DFT results

Calculations on the Cl–Mg complex (Cl_O–Mg_Ga) in beta-gallium(III) oxide (charge +1, spin 1/2, on the O site with 3 Ga at a mean 1.91 Å and the Ga site with 6 O at a mean 2.00 Å, about C1 symmetry, nucleus: O with 2 Ga at 1.92 to 2.09 Å and 1 Mg at 2.17 Å, with the most spin) with HSE yield a net p spin on the atom (in its PAW sphere) of 0.696 electrons.

With HSE, we obtain for the F–In complex (F_O–In_Hf) in monoclinic hafnia (charge +1, spin 1/2, on the O site with 3 Hf at a mean 2.08 Å, about C1 symmetry, nucleus: O with 2 Hf at 2.14 to 2.26 Å and 1 In at 2.20 Å, with the most spin) a net p spin on the atom (in its PAW sphere) of 0.667 electrons.

Calculations on the Ga–Hf complex (Ga_Zr–Hf_Zr) in m-zirconium dioxide (charge 0, spin 1/2, about C1 symmetry, nucleus: O with 3 Zr at 2.03 to 2.18 Å, 2.93 Å from the atom with the most spin) with HSE (remark: a lower, rearranged state exists) yield a net p spin on the atom (in its PAW sphere) of 0.022 electrons.

With HSE, we obtain for Ca on Al's site next to Hf on Al's site in wurtzite AlN (space group P63mc) (charge +1, spin 1/2, about C1 symmetry, nucleus: N with 4 Al at 1.85 to 1.90 Å, 2.78 Å from the atom with the most spin) a net p spin on the atom (in its PAW sphere) of 0.040 electrons.